{"compound": "Mg32TeSe25S6", "space_group": "P-6m2, hexagonal", "method": "HSE06", "theoretical VBM–CBM gap [eV]": 3.28}
{"compound": "potassium vanadium nitride (KVN2)", "space_group": "C2/c, monoclinic", "method": "HSE06", "theoretical VBM–CBM gap [eV]": 1.95}
{"compound": "wurtzite beryllium telluride", "method": "G0W0 with spin-orbit coupling", "theoretical VBM–CBM gap [eV]": 3.14, "experiment": "BeTe (zinc blende, F-43m): band gap = 2.8 eV (300 K, indirect, optical reflection)"}
{"compound": "thallium dysprosium selenide (TlDySe2)", "space_group": "R-3m, rhombohedral", "method": "HSE06", "remark": "4f levels left out", "theoretical VBM–CBM gap [eV]": 1.70}
{"compound": "Ca3GeSe3S", "space_group": "P21, monoclinic", "method": "G0W0 with spin-orbit coupling", "theoretical VBM–CBM gap [eV]": 2.01}
{"compound": "RhAsSe", "space_group": "P21", "method": "HSE06", "theoretical VBM–CBM gap [eV]": 1.11}
{"compound": "Tl2BaTe2", "space_group": "R-3m", "method": "HSE06", "theoretical VBM–CBM gap [eV]": 1.78}
{"compound": "PtSb32O47", "space_group": "P1, triclinic", "method": "r2SCANh", "theoretical VBM–CBM gap [eV]": 2.32}
{"compound": "magnesium gallium nitride (Mg3Ga3N5)", "space_group": "R-3m, rhombohedral", "method": "HSE06", "theoretical VBM–CBM gap [eV]": 1.33}
{"compound": "tungsten osmium silicide (WOsSi)", "space_group": "F-43m, cubic", "method": "HSE06", "theoretical VBM–CBM gap [eV]": 0.00}
{"compound": "LiNbO2", "space_group": "P-6m2", "method": "r2SCAN", "theoretical VBM–CBM gap [eV]": 1.66}
{"compound": "Cs2LiAlAsP", "space_group": "P-1, triclinic", "method": "r2SCAN+rVV10", "theoretical VBM–CBM gap [eV]": 1.91}
{"compound": "half-Heusler ScAuSn", "method": "r2SCANh", "theoretical VBM–CBM gap [eV]": 0.53}
{"compound": "holmium iron iodide (Ho7FeI12)", "space_group": "R-3, rhombohedral", "method": "HSE06", "remark": "4f levels left out", "theoretical VBM–CBM gap [eV]": 0.52}
{"compound": "Ga2Ge2AsTe", "space_group": "P-3m1, trigonal", "method": "G0W0 with spin-orbit coupling", "theoretical VBM–CBM gap [eV]": 0.70}
{"compound": "Ba3Lu2O5Cl2", "space_group": "I4/mmm, tetragonal", "method": "DD-RSH-CAM with spin-orbit coupling", "theoretical VBM–CBM gap [eV]": 6.62}
{"compound": "magnesium nickel oxide (Mg8Ni5O16)", "space_group": "Pmmm, orthorhombic", "method": "HSE06", "theoretical VBM–CBM gap [eV]": 2.02}
{"compound": "Bi4S3F6", "space_group": "I-43d, cubic", "method": "HSE06", "theoretical VBM–CBM gap [eV]": 1.51}
{"compound": "ilmenite-type ZnGeO3", "space_group": "R-3", "method": "r2SCAN+rVV10", "theoretical VBM–CBM gap [eV]": 3.15}
{"compound": "Ba2AcZr3AsO8", "space_group": "P4mm, tetragonal", "method": "G0W0 with spin-orbit coupling", "theoretical VBM–CBM gap [eV]": 1.93}
{"compound": "Li2PdGeO4", "space_group": "Pnnm, orthorhombic", "method": "HSE06", "theoretical VBM–CBM gap [eV]": 0.53}
{"compound": "indium gallium aluminum phosphide (In2GaAlP4)", "space_group": "Pc, monoclinic", "method": "HSE06", "theoretical VBM–CBM gap [eV]": 2.31, "experiment": "Al0.25Ga0.25In0.5P (alloy, F-43m): band gap = 2.25 eV (disordered alloy, at direct-indirect crossover composition)"}
{"compound": "Cu2Ta3HS6", "space_group": "P63/mcm, hexagonal", "method": "HSE06", "theoretical VBM–CBM gap [eV]": 0.51}
{"compound": "barium gold hydride (BaAuH)", "space_group": "P4/nmm, tetragonal", "method": "HSE06", "theoretical VBM–CBM gap [eV]": 1.15}